Ti4C3N in Pm-3m by r2SCAN meta-GGA -> density 5.04 g/cm³, energy above competing phases -17 meV/atom, cohesive energy 7.05 eV/atom, states at Fermi level 0.21 per eV per atom
Ba2CuPdO4 in Pmma by r2SCAN meta-GGA -> theoretical least direct gap 0.53 eV